Calculated properties

With r2SCAN+rVV10, we obtain for CuGd2RbSe4 [Cmcm] a largest spin magnetic moment in an atom-centered sphere of 6.98 μB and an E(best non-AM order) − E(best AM order) of -3.5 meV per magnetic atom.